crystal; space group; system; functional; remark; principal ¹⁴N hyperfine value (smallest in size) [MHz]; principal ¹⁴N hyperfine value (middle in size) [MHz]; principal ¹⁴N hyperfine value (largest in size) [MHz]; core-polarization part of the isotropic ¹⁴N hyperfine coupling [MHz]
wurtzite GaN; P63mc; interstitial W, charge +3, spin 1/2, about Cs symmetry, nucleus: N with 4 Ga at 1.94 to 2.08 Å and 1 W at 2.48 Å, 2.48 Å from the atom with the most spin; HSE06; -; -4.58; -6.74; -10.1; 0.94
beta-silicon nitride; P6₃/m; pair made of the N vacancy and a B-for-Si substitution, charge +1, spin 1/2, on the N site with 3 Si at a mean 1.73 Å, about Cs symmetry, nucleus: N with 3 Si at 1.70 to 1.75 Å, 1.7 Å from the atom with the most spin, mean of 2 alike; HSE06; this charge is never the stable one; 5.37; 5.47; 11.4; -1.71
wurtzite aluminum nitride; P6₃mc; pair made of a N self-interstitial and H in an interstitial position, charge -1, spin 1/2, about Cs symmetry, nucleus: N with 1 H at 1.01 Å and 3 Al at 1.78 to 1.95 Å, part of the defect, 2.0 Å from the atom with the most spin; HSE06; this charge is never the stable one; 99.0; 100; 127; -6.72